formula; case; functional; minimum S-Cu distance [Å]; Bader-analysis charge state of the sulfur solute (negative = electrons gained) [e]; expansion normal to the boundary relative to the clean boundary [Å]
S impurity at the fcc Cu Σ9 (221)[1-10] symmetric tilt GB; occupying Cu lattice sites, 1.3 solutes per nm²; r²SCAN; 2.35; -0.80; 0.02